First-principles data

formula	case	method	remark	electric quadrupole coupling constant C_Q of the O-17 nucleus [MHz]
a-InGaZnO₄ at a low density of 4.75 g/cm³	O atom (bonded to 1 In, 1 Ga and 1 Zn; 2.78 Å from the defect) at interstitial H (charge -1; as H on metal; nearest metals Zn at 1.7 Å, In at 1.8 Å, Zn at 2.9 Å, In at 3.2 Å and Ga at 3.3 Å)	HSE06 on r²SCAN geometries	such values missed their lab check; a learned potential made the glass; usually not the lowest form at this charge	5.03